First-principles data

r2SCAN run on amorphous InGaZnO4 of low density (5.53 g/cm³), O atom (of a hydroxyl; neighbours Ga at 1.92 Å (which has 4 O), Zn at 1.96 Å (4 O), Zn at 2.39 Å (5 O); H at 0.974 Å; 0.97 Å from the defect) at interstitial H (charge +1; as a hydroxyl; nearest metals Zn at 2.3 Å, Ga at 2.4 Å, Zn at 2.8 Å, Zn at 2.9 Å and Zn at 3.1 Å) (remark: not checked against measurements; a learned potential made the glass; without the cell's charged background, about 0.2 eV higher per unit of positive charge; with the core hole its sign may differ) finished: initial-state O 1s binding-energy shift (relative to its element's mean in the defect-free film) = 1.12 eV, initial-state O 1s binding-energy shift (relative to the same atom without the defect) = 1.48 eV